compound & space group & system & functional & result \\
\hline
ordered GaP$_{0.25}$As$_{0.75}$ & R3m & - & r2SCAN & enthalpy of formation -0.47 eV atom⁻¹ \\
ordered Mg$_{0.5}$Zn$_{0.5}$S$_{0.5}$Se$_{0.5}$ & P3m1 & P = 1.5 GPa & HSE06@PBE & calculated E$_g$ (direct) 3.037 eV \\